{"formula": "monoclinic TaInBaO5", "sg": "C2/c, no. 15", "xc": "r2SCAN", "E_f [eV/atom]": -2.76}
{"formula": "hexagonal Sn2Al3FeSc3", "sg": "P-62m, no. 189", "xc": "r2SCAN", "Fe–Al nearest-neighbor distance [angstrom]": 2.56, "Sc–Fe nearest-neighbor distance [angstrom]": 2.67, "Al–Sn nearest-neighbor distance [angstrom]": 2.81}
{"formula": "orthorhombic In4PdBa", "sg": "Pmma, no. 51", "xc": "r2SCAN", "Im ε_inter at ħω = 0.5 eV": 40, "Im ε_inter at ħω = 0.75 eV": 40, "Im ε_inter at ħω = 1 eV": 45, "Im ε_inter at ħω = 1.25 eV": 41, "Im ε_inter at ħω = 1.5 eV": 36, "Im ε_inter at ħω = 2 eV": 25}
{"formula": "orthorhombic Ta2BaO6", "sg": "Pbam, no. 55", "xc": "r2SCAN + SOC", "valence-band spin splitting Δ_v [meV]": 0.00, "k-linear spin-splitting coefficient of the valence band [eV Å]": 0.00, "conduction band spin-splitting energy [meV]": 0.00, "spin-splitting strength α in the conduction band [eV Å]": 0.00}
{"formula": "monoclinic AgRhS2O8", "sg": "C2/m, no. 12", "xc": "r2SCAN", "n(O 2p) per atom summed over filled states": 4.8, "occupied O 2p band center relative to the valence band maximum [eV]": -4.59}
{"formula": "tetragonal RuPdBa2O6", "sg": "I4/m, no. 87", "xc": "HSE06", "theoretical smallest valence-to-conduction band separation at the same k-point [eV]": 0.50}
{"formula": "cubic AlCo7", "sg": "Fm-3m, no. 225", "xc": "r2SCAN", "J_s [T]": 1.53, "spin polarisation at the Fermi level [%]": -68}
{"formula": "CaNi6Ge4", "sg": "P-6m2", "xc": "r2SCAN", "perceptual lightness L*": 78, "a* coordinate in CIELAB color space": 0.00, "CIELAB b*": 10, "C*": 10}